pristine (101) facet of anatase TiO$_2$, surface Ti atom (bonded to 5 O, and to Cl of the adsorbate; 0.8 Å below the adsorbate-free surface's top heavy atom) beside intact adsorbed Cl2, coverage = 0.86/nm2 / HSE06 ΔSCF on r²SCAN+rVV10 geometries (remark: its lab check passed, but had no case like this; its calibration, in a metal, may not carry over; less sure for a transition metal in a compound) / Ti 2p3/2 binding energy (referenced to the vacuum level of the adsorbate-free surface, calibrated to one measured line): 463.54 eV
clean (100)-oriented TiN surface, surface Ti atom (bonded to 5 N, and to B of the adsorbate; level with the adsorbate-free surface's top heavy atom) beside the adsorbed product of the step B2H6 → H* + B2H5* (B2H6 dissociates at its B-H bond), coverage = 0.86/nm2 / PBEsol ΔSCF on r²SCAN+rVV10 geometries (remark: its lab check passed, but had no case like this; its calibration, in a metal, may not carry over; the product may have lower forms) / Ti 2p3/2 BE (vs. E$_F$, one-point calibration to experiment): 454.80 eV
bare, unpassivated (001) surface of the C54 polymorph of TiSi$_2$, surface Ti atom (bonded to 7 Si, and to N of the adsorbate; 0.1 Å below the adsorbate-free surface's top heavy atom) beside intact adsorbed NH, coverage = 0.64/nm2 / PBEsol ΔSCF on r²SCAN+rVV10 geometries (remark: its lab check passed, but had no case like this; the thin slab distorts; the surface is metastable, as it has a lower form; its calibration, in a metal, may not carry over) / Ti 2p3/2 BE (vs. E$_F$, one-point calibration to experiment): 453.73 eV